Calculated properties

Al2LuScO6 in No. 164 was studied in HSE06 hybrid DFT, where its calculated E_g (direct) equals 5.963 eV. Within HLE16, RbCs3OI2 in No. 71 ((001) biaxial strain, ε = +1%) is found to have a calculated E_g (direct) of 2.458 eV. Within GW (G0W0 from r2SCAN), cesium hexafluorosilicate (Cs2SiF6) in No. 225 is found to have a calculated E_g (direct) of 11.18 eV. Within r2SCAN meta-GGA, Al6N5As in No. 146 ((0001) biaxial strain, ε = +0.5%) is found to have a calculated E_g (direct) of 2.685 eV. Within HSE06 hybrid DFT, Ge4SeTe3 in Cm (+5.4% shear strain between [010] and [001]) is found to have a calculated E_g (direct) of 0.666 eV, an energy relative to the unstrained structure of 12.50 meV per atom and a τ of 2.781 GPa. scandium dioxide (ScO2) in No. 12 ((001) biaxial strain, ε = -2.4%) was studied in AM05, where its calculated E_g (direct) equals 3.443 eV. C10H10O2S2 in No. 15 ((010) biaxial strain, ε = +1.5%) was studied in DD-r2SCANH, where its calculated E_g (direct) equals 6.461 eV. phenacite-type zinc germanate (uniaxially strained by -3% along [0001], zero transverse strain) was studied in r2SCAN meta-GGA, where its calculated E_g (direct) equals 2.814 eV. In the lab, unstrained Zn2GeO4 (willemite, R-3) shows a band gap of 4.6 eV. silicon monotelluride (SiTe) in No. 36 (uniaxial [001] strain of -0.75%) was studied in HSE06 hybrid DFT, where its calculated E_g (direct) equals 0.918 eV. Within HSE06 hybrid DFT, ordered PbS0.25Se0.25Te0.5 in No. 74 (under +3% shear between [010] and [001]) is found to have a calculated E_g (direct) of 0.854 eV. ordered CdGe0.5Si0.5N2 in No. 121 ((001) biaxial strain, ε = +3%) was studied in DFT (PBEsol), where its calculated E_g (direct) equals 0.482 eV. Within HSEsol, C18H4Cl4N4S4 in No. 2 (at p = 2 GPa) is found to have a calculated E_g (direct) of 1.882 eV and an orientationally averaged effective hole mass (harmonic average) of 0.963 m_e. Within MN15-L, ordered GaSb0.25As0.75 in No. 186 is found to have a calculated E_g (direct) of 0.918 eV. As measured, GaSb0.25As0.75 (alloy, F-43m) has a band gap of 1.08 eV (film, 300 K, photoemission). Ga2GeO5 in Cmcm was studied in DFT (PBEsol), where its calculated E_g (direct) equals 2.797 eV. Sn3Pb3S4Se2 in No. 156 (uniaxially strained by -3% along [11-20], zero transverse strain) was studied in r2SCAN meta-GGA (remark: doubtful: the gap is so narrow that the bands may be crossed or inverted), where its calculated E_g (direct) equals 0.195 eV. sulfur (S) in No. 2 (at p = 0.5 GPa) was studied in HSE12s, where its calculated E_g (direct) equals 3.287 eV.